DFT results

crystal	symmetry	theory	interband ε2 (3 eV)	interband ε2 (5 eV)
Mn2Ni3As	R-3m	r2SCAN	14	6.8